DFT results

compound & symmetry & case & functional & remark & result \\
\hline
AlB$_2$P$_2$As & - & thin film exposing the (100) face, approximately 9 Å thick, indexed in the ordered unit cell, with Sb on the outermost As sites & mTASK & - & density of states within about 0.2 eV of the Fermi energy 0.098 states/eV per atom \\
(110) AgCu$_4$Zn$_5$ surface & P4/mmm & 4.0 Å thick film & GGA-PBEsol & doubtful & density of states within about 0.2 eV of the Fermi energy 0.337 states/eV per atom \\
(11$\bar{2}$0) Y$_2$PtTe surface & R$\bar{3}$m & 8.2 Å thick film & r2SCAN+D3(BJ) & - & density of states within about 0.2 eV of the Fermi energy 0.483 states/eV per atom \\
Sr2Cu & I4/mcm & (101) surface, 7.7 Å film & r2SCAN+SOC & - & density of states within about 0.2 eV of the Fermi energy 0.716 states/eV per atom \\
(010) Fe$_4$Co$_3$PtNi$_2$ surface & Amm2 & 7.2 Å thick film & HSE & - & density of states within about 0.2 eV of the Fermi energy 0.251 states/eV per atom; degree of spin polarisation around E$_F$ -28.84 %; largest atomic spin magnetic moment 3.434 μB \\
(110) Ti$_2$MoAu surface & P4/mmm & 11.3 Å thick film & mBEEF & - & density of states within about 0.2 eV of the Fermi energy 0.799 states/eV per atom \\
Rh2B & Pnnm & (001) surface, 6.3 Å film & r²SCAN & - & density of states within about 0.2 eV of the Fermi energy 0.939 states/eV per atom \\
(110) Pd$_7$Al$_3$ surface & C2/m & 11.6 Å thick film & GGA-PBEsol & - & density of states within about 0.2 eV of the Fermi energy 0.360 states/eV per atom \\